DFT results

a substrate-free ultrathin film of anatase-type TiO2 (parent space group I41/amd, (112) orientation, 6 cation layers) (bare slab, in-plane cell relaxed, areas from the unrelaxed cell) was studied in r2SCAN+rVV10 (remark: this method missed its lab check), where its change from the bulk in the spacing between cation layers 1 and 2 (counted from the surface, mean of both faces) equals -3.1 %, its change from the bulk in the spacing between cation layers 2 and 3 (counted from the surface, mean of both faces) equals -1.1 % and its change from the bulk in the spacing between cation layers 3 and 4 (counted from the surface, mean of both faces) equals -1.3 %. Ni2CaSi2 (space group I4/mmm, no. 139) was studied in RPBE (remark: not checked against measurements), where its electron-phonon coupling constant λ equals 0.323, its transport electron-phonon coupling constant λ_tr (along a) equals 0.369, its transport electron-phonon coupling constant λ_tr (along c) equals 0.324 and its logarithmic average phonon energy ω_log equals 19.6 meV. Within PBEsol on r2SCAN+rVV10 geometries, Zr-for-Hf substitution at the (100)-plane 180° ferroelectric domain wall in o-phase (Pca2_1) HfO2 (tetragonal mode preserved across the wall, polar layers in registry, charge state 0, defect at (0, 0, 0) in the nonpolar parent cell, one defect per 51 Å² of wall) (remark: not checked against measurements) is found to have a size of its energy difference between the two domains of 0.000 eV. An O atom (bonded to 1 In and 3 Zn; 2.93 Å from the defect) at interstitial H (charge -1; as H on metal; nearest metals Zn at 1.6 Å, Zn at 1.7 Å, Zn at 2.6 Å, Zn at 2.6 Å and Zn at 2.8 Å) in indium zinc oxide (amorphous, 1 In per 3 Zn) was studied in DFT (r2SCAN) (remark: not checked against measurements; a learned potential made the glass; usually not the lowest form at this charge; includes a lasting rearrangement of the glass; without the cell's charged background, about 0.2 eV higher per unit of positive charge; with the core hole its sign may differ), where its initial-state O 1s binding-energy shift (relative to its element's mean in the defect-free film) equals 0.48 eV and its initial-state O 1s binding-energy shift (relative to the same atom without the defect) equals 0.01 eV.